Task: estimate the r2SCAN+rVV10 with HSE06 band edges result for Te_Ge in Ge3TeSe2 (P3m1, No. 156) (1b site (1/3, 2/3, 0.32)) (remark: further charges may be stable).
Answer: transition level ε(2+/0) measured from the VBM 0.27 eV and transition level ε(2+/0) measured down from the CBM 0.43 eV

Task: estimate the DD-RSH-CAM result for N_S in AgHg2AlS4 (I-42m, No. 121) (remark: further charges may be stable).
Answer: transition level ε(1+/1−) measured from the VBM 0.83 eV and transition level ε(1+/1−) measured down from the CBM 1.17 eV

Task: estimate the DD-RSH-CAM result for C_N in CaMg3GeN4 (Cm, No. 8) (2a position with (x, y, z) = (0.14, 0, 0.54)).
Answer: transition level ε(0/1−) measured from the VBM 1.45 eV and transition level ε(0/1−) measured down from the CBM 1.45 eV

Task: estimate the DFT-HSE06 result for O_i in kyanite (Al2SiO5).
Answer: transition level ε(2+/1+) measured from the VBM 0.44 eV, transition level ε(2+/1+) measured down from the CBM 7.27 eV, transition level ε(1+/0) measured from the VBM 1.14 eV, transition level ε(1+/0) measured down from the CBM 6.58 eV, transition level ε(0/2−) measured from the VBM 3.85 eV and transition level ε(0/2−) measured down from the CBM 3.87 eV

Q: What does PBE0 give for the O_N-Vac_N complex in wurtzite aluminum nitride (remark: O_N–v_N(+4) may not be converged)?
A: The transition level ε(4+/2+) measured from the VBM is 0.84 eV.

Q: What does r2SCAN with HSE06 band edges give for S_F in Ba3Al2F12 (Pnnm, No. 58) (Wyckoff site 4g, x = 0.04, y = 0.86, z = 0) (remark: further charges may be stable)?
A: The transition level ε(0/1−) measured from the VBM is 4.95 eV and the transition level ε(0/1−) measured down from the CBM is 4.27 eV.

Q: What does DD-RSH-CAM give for P_i in hafnium oxide (Pca2_1, No. 29)?
A: The transition level ε(1−/3−) measured from the VBM is 5.00 eV and the transition level ε(1−/3−) measured down from the CBM is 2.18 eV.

Task: estimate the r2SCAN with HSE06 band edges result for O on S's site in Ga2S3 (Imm2) (site 2a at 0 0 0.24).
Answer: transition level ε(1+/0) measured from the VBM 0.20 eV, transition level ε(1+/0) measured down from the CBM 2.39 eV, transition level ε(0/2−) measured from the VBM 2.56 eV and transition level ε(0/2−) measured down from the CBM 0.03 eV